First-principles data

With PBEsol (partly with r2SCAN force constants) + T-matrix and Boltzmann transport, we obtain for interstitial As (As_i) in monoclinic HfO2 (charge state +3, free-carrier scattering neglected, defect concentration 1 × 10²⁰ cm⁻³, directionally averaged) (remark: the same calculation in r2SCAN missed its lab check on dopants that give free carriers; the defect's scattering is probably a little low; the host's anharmonic force constants fit less well than usual) a LTC at 300 K with the defect modelled as massless and altering only the interatomic force constants of 9.56 W m-1 K-1.

With r2SCAN + T-matrix and Boltzmann transport, we obtain for N-site P (P_N) in β-N4Si3 (6h N site, -2 charge state, off-site relaxed P, carrier–phonon scattering neglected, defect density 1×10²⁰ /cm³, isotropic average) (remark: this method missed its lab check on dopants that give free carriers; this method makes the pure crystal's conductivity far too high) a κ_lat at 300 K with the defects modeled as pure mass disorder of 166 W m-1 K-1.

Calculations on N-site C (C_N) in AlN (charge state +5, off-site C (interstitial–vacancy-like), free-carrier scattering neglected, directionally averaged) with PBEsol (partly with r2SCAN force constants) + T-matrix and Boltzmann transport (remark: the same calculation in r2SCAN missed its lab check on dopants that give free carriers; the defect's scattering is probably a little low; rough, as it's largely extrapolated to long waves) yield a lattice thermal conductivity at 300 K for a defect concentration of 1 × 10²¹ cm⁻³ of 25.0 W m-1 K-1.

With HSE06 (partly with r2SCAN force constants) + T-matrix and Boltzmann transport, we obtain for O-site N (N_O) in cubic In2O3 (charge state -1, free-carrier scattering neglected) (remark: the same calculation in r2SCAN missed its lab check on dopants that give free carriers; the defect's scattering is probably a little low) a lattice thermal conductivity (LTC) with 1 × 10^17 defects/cm^3 at T = 300 K of 12.8 W m-1 K-1, a κ_lat(300 K) at a defect concentration of 1×10¹⁸ cm⁻³ of 12.8 W m-1 K-1, a lattice thermal conductivity at 300 K for a defect concentration of 1 × 10¹⁹ cm⁻³ of 12.7 W m-1 K-1, a phonon thermal conductivity at 300 K and a defect density of 1 × 10²⁰ cm⁻³ of 12.5 W m-1 K-1 and a lattice thermal conductivity at 300 K for a defect concentration of 1 × 10²¹ cm⁻³ of 11.2 W m-1 K-1.

With PBEsol (partly with r2SCAN force constants) + T-matrix and Boltzmann transport, we obtain for Si-site Co (Co_Si) in zincblende GeSi [F-43m] (ordered structure, neutral charge state with 1 unpaired electron, defect concentration 1×10²⁰ cm⁻³) (remark: the same calculation in r2SCAN missed its lab check; leaves out scattering by the defect's spin or reorientation; rough, as its electronic state depends on the k-points; the real, disordered material conducts heat much less well) a lattice contribution to thermal conductivity at 300 K including boundary scattering with Lb = 20 nm of 6.56 W m-1 K-1, a lattice contribution to thermal conductivity at 300 K including boundary scattering with Lb = 100 nm of 12.1 W m-1 K-1 and a lattice contribution to thermal conductivity at 300 K including boundary scattering with Lb = 1000 nm of 18.5 W m-1 K-1.

Calculations on Hf on Ga's site in zinc-blende GaAs [F-43m] (neutral, 1 unpaired electron, 1e20 defects/cm³) with r2SCAN + T-matrix and Boltzmann transport (remark: this method missed its lab check; leaves out scattering by the defect's spin or reorientation; the force constants are rough; sensitive to a small gap between the defect's levels) yield a lattice contribution to thermal conductivity at 300 K including boundary scattering with Lb = 20 nm of 5.41 W m-1 K-1, a lattice contribution to thermal conductivity at 300 K including boundary scattering with Lb = 100 nm of 9.89 W m-1 K-1 and a lattice contribution to thermal conductivity at 300 K including boundary scattering with Lb = 1000 nm of 15.4 W m-1 K-1.

With PBEsol (partly with r2SCAN force constants) + T-matrix and Boltzmann transport, we obtain for Ta on C's site in 4H-SiC [P63mc] (4H polytype, quasi-cubic (k) C site, charge +2, 1 unpaired electron, Ta relaxed off the site, no free-carrier scattering, averaged over directions) (remark: the same calculation in r2SCAN missed its lab check on dopants that give free carriers; the defect's scattering is probably a little low; leaves out scattering by the defect's spin or reorientation; from a small supercell, whose images affect the defect strongly) a lattice thermal conductivity (LTC) with 1 × 10^17 defects/cm^3 at T = 300 K of 418 W m-1 K-1, a κ_lat(300 K) at a defect concentration of 1×10¹⁸ cm⁻³ of 373 W m-1 K-1, a lattice thermal conductivity at 300 K for a defect concentration of 1 × 10¹⁹ cm⁻³ of 233 W m-1 K-1 and a phonon thermal conductivity at 300 K and a defect density of 1 × 10²⁰ cm⁻³ of 85.4 W m-1 K-1.

Calculations on In-site Rh (Rh_In) in GaInO4Zn [R3m] (ordered model, q = 0, defect density 1e20 cm⁻³, orientational average) with PBEsol (partly with r2SCAN force constants) + T-matrix and Boltzmann transport (remark: the same calculation in r2SCAN missed its lab check; the real, disordered material conducts heat much less well) yield a lattice contribution to thermal conductivity at 300 K including boundary scattering with Lb = 20 nm of 5.17 W m-1 K-1, a lattice contribution to thermal conductivity at 300 K including boundary scattering with Lb = 100 nm of 9.13 W m-1 K-1 and a lattice contribution to thermal conductivity at 300 K including boundary scattering with Lb = 1000 nm of 15.4 W m-1 K-1.

With PBEsol (partly with r2SCAN force constants) + T-matrix and Boltzmann transport, we obtain for substitutional I (I_Si) in Si (charge state +2, 1 unpaired electron, free-carrier scattering neglected, defect concentration 1 × 10²⁰ cm⁻³) (remark: the same calculation in r2SCAN missed its lab check on dopants that give free carriers; leaves out scattering by the defect's spin or reorientation; from a small supercell, whose images affect the defect strongly) a lattice contribution to thermal conductivity at 300 K including boundary scattering with Lb = 20 nm of 10.8 W m-1 K-1, a lattice contribution to thermal conductivity at 300 K including boundary scattering with Lb = 100 nm of 18.1 W m-1 K-1 and a lattice contribution to thermal conductivity at 300 K including boundary scattering with Lb = 1000 nm of 24.9 W m-1 K-1.

Calculations on substitutional I (I_Ge) in Ge (charge state +1, free-carrier scattering neglected) with HSE06 (partly with r2SCAN force constants) + T-matrix and Boltzmann transport (remark: the same calculation in r2SCAN missed its lab check on dopants that give free carriers; rough, as its electronic state depends on the k-points; the force constants are rough) yield a lattice thermal conductivity (LTC) with 1 × 10^17 defects/cm^3 at T = 300 K of 66.2 W m-1 K-1, a κ_lat(300 K) at a defect concentration of 1×10¹⁸ cm⁻³ of 64.1 W m-1 K-1, a lattice thermal conductivity at 300 K for a defect concentration of 1 × 10¹⁹ cm⁻³ of 52.9 W m-1 K-1 and a phonon thermal conductivity at 300 K and a defect density of 1 × 10²⁰ cm⁻³ of 28.6 W m-1 K-1.

Calculations on B-site Mo (Mo_B) in cubic BP (charge-neutral paramagnetic centers with 1 unpaired electron, N_def = 1×10^20 cm^-3) with r2SCAN + T-matrix and Boltzmann transport (remark: this method missed its lab check; leaves out scattering by the defect's spin or reorientation; rough, as its electronic state depends on the k-points) yield a lattice contribution to thermal conductivity at 300 K including boundary scattering with Lb = 20 nm of 25.3 W m-1 K-1, a lattice contribution to thermal conductivity at 300 K including boundary scattering with Lb = 100 nm of 52.1 W m-1 K-1 and a lattice contribution to thermal conductivity at 300 K including boundary scattering with Lb = 1000 nm of 79.5 W m-1 K-1.

With HSE06 (partly with r2SCAN force constants) + T-matrix and Boltzmann transport, we obtain for O-site S (S_O) in rutile O2Sn (N_defect = 1E+20 cm-3, zero defect charge) (remark: the same calculation in r2SCAN missed its lab check) an in-plane (⊥ c) lattice thermal conductivity at 300 K of 31.5 W m-1 K-1 and a lattice thermal conductivity along the c axis at 300 K of 47.4 W m-1 K-1.

Calculations on the oxygen monovacancy (V_O) in monoclinic O2Zr (threefold-coordinated O site, neutral, directionally averaged) with HSE06 (partly with r2SCAN force constants) + T-matrix and Boltzmann transport (remark: the same calculation in r2SCAN missed its lab check; the change in the bonds probably reaches beyond the atoms calculated; the host's anharmonic force constants fit less well than usual; a lower structure may have been missed; this charge state may not be the stable one) yield a lattice thermal conductivity (LTC) with 1 × 10^17 defects/cm^3 at T = 300 K of 10.6 W m-1 K-1, a κ_lat(300 K) at a defect concentration of 1×10¹⁸ cm⁻³ of 10.6 W m-1 K-1, a lattice thermal conductivity at 300 K for a defect concentration of 1 × 10¹⁹ cm⁻³ of 10.5 W m-1 K-1, a phonon thermal conductivity at 300 K and a defect density of 1 × 10²⁰ cm⁻³ of 9.57 W m-1 K-1 and a lattice thermal conductivity at 300 K for a defect concentration of 1 × 10²¹ cm⁻³ of 6.42 W m-1 K-1.

Calculations on C on O's site in alpha-Ga2O3 [R-3c] (charge -1, 1 unpaired electron, no free-carrier scattering, averaged over directions) with HSE06 (partly with r2SCAN force constants) + T-matrix and Boltzmann transport (remark: the same calculation in r2SCAN missed its lab check on dopants that give free carriers; the defect's scattering is probably a little low; leaves out scattering by the defect's spin or reorientation; the change in the bonds probably reaches beyond the atoms calculated) yield a lattice thermal conductivity (LTC) with 1 × 10^17 defects/cm^3 at T = 300 K of 14.7 W m-1 K-1, a κ_lat(300 K) at a defect concentration of 1×10¹⁸ cm⁻³ of 14.7 W m-1 K-1, a lattice thermal conductivity at 300 K for a defect concentration of 1 × 10¹⁹ cm⁻³ of 14.6 W m-1 K-1, a phonon thermal conductivity at 300 K and a defect density of 1 × 10²⁰ cm⁻³ of 13.9 W m-1 K-1 and a lattice thermal conductivity at 300 K for a defect concentration of 1 × 10²¹ cm⁻³ of 10.5 W m-1 K-1.